1. SrTiO3 with an amorphous structure, reaction Sr-O + H2 → Sr-H + H-O of one molecule with one Sr-O bond, at one 2.54 Å bond chosen for a low-lying TS, where the attacked Sr has 7 O neighbors and the leaving O has 1 Ti and 3 Sr, at 100°, 104° and 146° to the bond: r2SCAN on r2SCAN+rVV10 geometries (remark: not checked against measurements; a learned potential made the glass; other bonds change too; the search is unsure in glasses with a metal) relative energy ΔE of the reactant complex (free gas + empty glass = 0) 0.14 eV
2. (0001) face of wurtzite-structure ZnO after hydroxylation, carrying 5.6 OH bridges per nm², N atom (in H3N2; bonded to H and N, and to 2 Zn of the surface) of the adsorbed product of the step OH* + N2H4 → NHNH2* + H2O, surface coverage 0.92 nm⁻²: HSE06 ΔSCF on r2SCAN+rVV10 geometries (remark: the slab has an unscreened polarization field; the slab's own field lowers the top's lines by roughly 0.2 eV against the substrate's; the product may have lower forms) BE(N 1s) relative to E_vac of the surface prior to adsorption (single-line experimental calibration) 402.13 eV
3. F dopant at the O site of amorphous In-Ga-O with cation ratio In:Ga = 1:1, O site, pre-defect bonds 1.88/1.90 Å to Ga and 2.18 Å to In, E_F = E_C, vs. ½F2 and ½O2: DD-PBE0 (remark: a learned potential made the glass; not checked against measurements; one site in one model; a lower form exists; may include the glass's own relaxation; it settled at another place or with other bonds) defect formation energy E^f[X^q] for q = +1 -0.55 eV
4. H-covered InN(0001)-2×2 with N adatoms, reaction B(C2H5)3(g) + H* → B(C2H5)2* + C2H6(g) (exchange with a surface group; the molecule's C atom bonds to the surface group's H atom, and the rest of the molecule stays on the surface) at a surface N adatom, 1.30 nm² cell: r2SCAN+rVV10 ZPE correction to the activation barrier, relative to the adsorbed state -0.12 eV, ΔE_ZPE of the TS with respect to the separated reactants -0.10 eV, ZPE correction to the adsorption energy of the unreacted adsorbed state 0.02 eV, ΔZPE of reaction (separated reactants → separated products) -0.03 eV
5. intermediate complex in the gas-phase oxidative addition reaction of Ru(CH2CHCH2)2 with N2H4 yielding Ru(CH2CHCH2)2(NH2)2, spin multiplicity 1, containing both the breaking and the forming bonds: ωB97M-V//ωB97X-D3(BJ) (remark: not checked against measurements) H − H(separated reactants) at 298 K -93.8 kJ/mol
6. the gas-phase protolysis B(CH3)3 + CH3SH → B(CH3)2(SCH3) + CH4: r2SCAN-D4//ωB97X-D3(BJ) reaction enthalpy ΔH_r (298 K) -94.8 kJ/mol
7. Ba-doped tetragonal (P42/nmc) HfO2 with Ba on 6.25% of cation sites and compensating vacancies on 3.12% of O sites, epitaxial constraint: polar phase (001), biaxial strain +2%, orientation of lowest energy for this phase, 1 SQS, Hf30Ba2O62: HSE06 on r2SCAN+rVV10 geometries (remark: the same calculation in r2SCAN+rVV10 missed its lab check; the tetragonal cell is distorted, and is tetragonal only on average) film energy relative to the polar orthorhombic phase (Pca2_1) film 3.7 meV per formula unit
8. amorphous Ga-Zn oxide (Ga:Zn = 1:2), O atom (bonded to 1 Ga and 3 Zn; 1.97 Å from the defect) at an O vacancy (charge +2; the missing O was bonded to 1 Ga and 3 Zn; nearest metals Ga at 2.1 Å, Zn at 2.3 Å, Zn at 2.4 Å, Zn at 2.5 Å and Zn at 3.2 Å): r²SCAN (remark: such values missed their lab check; a learned potential made the glass) electric quadrupole coupling constant C_Q of the O-17 nucleus -4.05 MHz, η_Q 0.63